Simulation summary

Compound  System  Theory  Remark  Result
the reaction Ni(C2H4)Cl* → NiCl* + C2H4* on Al-terminated Ni2Al3(10-11)  -  RPBE//rev-vdW-DF2  this method puts whole depositions too far uphill; a bond is so stretched that an adsorbate may be little more than its pieces  reaction energy E_rxn, non-interacting separate adsorbates -0.52 eV
reaction Al(CH3CH(CH2)CH3)2Cl* → Al(CH3CH(CH2)CH3)Cl* + CH3CH(CH2)CH3* on Al/Cu-terminated θ-CuAl2(101)  -  r2SCAN+rVV10//rev-vdW-DF2  this method puts whole depositions too far uphill  reaction energy E_rxn, non-interacting separate adsorbates -0.06 eV
β-Si3N4(0001), surface coverage 6.0 NH2 nm⁻² and 6.0 NH nm⁻²  reaction N-SiH2(NEt2)* + NH2 → N-SiH(NH2)(NEt2)* + H (ligand's substitution by a radical; following N-H* + SiH2(NEt2)2 → N-SiH2(NEt2)* + HNEt2; the grafted Si is bonded to one NH of the surface), 1.50 nm² surface cell  rev-vdW-DF2//r2SCAN+rVV10  not checked against measurements  energy of the separated products relative to the separated reactants -0.69 eV; reaction energy from separated reactants to adsorbed products, before desorption -0.90 eV; desorption energy E_des (gaseous product) 0.21 eV
otherwise hydrogen-covered 4H-SiC(0001)  reaction GeH4(g) → GeH3* + H* (dissociative adsorption) at two neighbouring top atoms (bare Si and bare Si), 0.98 nm² surface cell  HSE06-D3(BJ)//r2SCAN+rVV10  not checked against measurements; its electronic state is in doubt  energy of the product at the best site found, relative to the separated reactants -3.53 eV